First-principles data

compound; symmetry; case; observed; theory; remark; result
wurtzite GaAs; P63mc; (11-20) surface, 10.0 Å film; GaAs (F-43m): surface energy 0.76 J/m² ((110) face, fracture surface energy); PW91; -; surface energy 0.49 J/m²
MnS; I-4m2; Bi-for-Mn substitution (Bi_Mn), sublattice concentration 1/16; -; PET-OMat-S (machine-learned potential); doubtful; substitution energy 1.23 eV
TaRuNiAl(110); P4mm; 8.4 Å thick; -; PBEsol; -; surface energy 2.16 J/m²
HfZr2N3; I4/mmm; neutral Hf-on-Zr antisite, 30-atom cell, from the pure elements; -; SevenNet-l3i5 (machine-learned potential); -; defect formation energy -0.18 eV
InGa4AlN6; P3m1; neutral Ga vacancy (V_Ga) (site 4 of 4), 36-atom simulation cell, with respect to the elemental phases; -; PET-OMat-S (machine-learned potential); -; defect formation energy 6.98 eV
ordered In0.5Ga0.5P(100); Pmn21; 8.0 Å thick; -; PBEsol; -; ionization potential 5.31 eV
EuLuHgCd; I-4m2; -; -; PBE; -; "density 9.847 g/cm³; mean distance to the nearest neighbour 3.273 Å; mean distance from Eu to its 8 nearest neighbours 3.273 Å; mean distance from Lu to its 8 nearest neighbours 3.273 Å"
ordered Ta0.5Nb0.5P2(010); Cm; 4.9 Å thick; -; PBEsol; -; work function 4.43 eV
TiMoWSnS8; P-1; -; -; r2SCAN+rVV10; -; density of states within about 0.4 eV of the Fermi level 0.437 states/eV per atom
α-cristobalite SiO2(001); -; 7.0 Å thick; bulk SiO2 (amorphous, fused silica): band gap 9.0 eV (298 K); PBEsol; -; calculated band gap 3.56 eV
Co2Al5; C2/m; -; -; PBE; -; shortest distance between two atoms 2.524 Å
Fe4Ni(110); I4/m; 4.4 Å thick; -; PBEsol; -; net moment 2.41 μB per atom